First-principles data

Q: What does r2SCAN+U give for CuCoS$_{2}$O$_{8}$ [#14]?
A: The nearest neighbours (S–O) is 1.46 Å, the nearest neighbours (Cu–O) is 1.91 Å and the nearest neighbours (Co–O) is 2.02 Å.

Task: estimate the r2SCAN+U result for Cr$_{3}$Ca$_{2}$O$_{8}$ [#2].
Answer: nearest neighbours (Cr–O) 1.79 Å and nearest neighbours (Ca–O) 2.30 Å

Q: What does DFT-r2SCAN give for ZnInGa5 [P4/mmm]?
A: The nearest neighbours (Ga–Ga) is 2.84 Å, the nearest neighbours (Zn–Ga) is 2.84 Å and the nearest neighbours (In–Ga) is 2.96 Å.

Task: estimate the DFT-r2SCAN result for Cu$_{2}$HfY [#123].
Answer: nearest neighbours (Hf–Cu) 2.74 Å and nearest neighbours (Y–Cu) 3.08 Å

Q: What does DFT-r2SCAN give for CdPbSrO$_{2}$Br$_{2}$ [#8]?
A: The nearest neighbours (Cd–O) is 2.09 Å, the nearest neighbours (Pb–O) is 2.27 Å, the nearest neighbours (Sr–O) is 2.43 Å and the nearest neighbours (Cd–Br) is 2.95 Å.

Task: estimate the DFT-r2SCAN result for GdTbP$_{2}$O$_{8}$ [#119].
Answer: nearest neighbours (P–O) 1.54 Å, nearest neighbours (Tb–O) 2.33 Å and nearest neighbours (Gd–O) 2.34 Å

Q: What does r2SCAN+rVV10 give for C$_{7}$H$_{12}$O$_{4}$ [#2]?
A: The nearest neighbours (H–O) is 0.98 Å, the nearest neighbours (C–H) is 1.09 Å and the nearest neighbours (C–O) is 1.22 Å.

Q: What does DFT-r2SCAN give for Ag$_{2}$IrCa$_{3}$ [#65]?
A: The nearest neighbours (Ca–Ir) is 2.96 Å and the nearest neighbours (Ca–Ag) is 3.03 Å.